[HSE06] monoclinic CsPO3 in P21/c, monoclinic: mean atomic volume = 19 Å³ per atom
[r²SCAN+rVV10] monoclinic ordered GeTe0.5Se0.5 in P21/m, monoclinic: electron effective mass for density of states calculations = 0.79 m_0, lightest principal electron mass = 0.09 m_0, m*e along the heaviest axis = 2.09 m_0, CB to CB+1 separation ΔE at the CBM k-point = 1.33 eV, m*_DOS,h = 0.96 m_0, lowest hole effective mass in any crystal direction = 0.42 m_0